DD-RSH-CAM predicts that Ce on B's site in h-BN (P63/mmc) (remark: not checked against measurements) has a maximum stable charge state of 1 e and a lowest charge state that is stable of -2 e.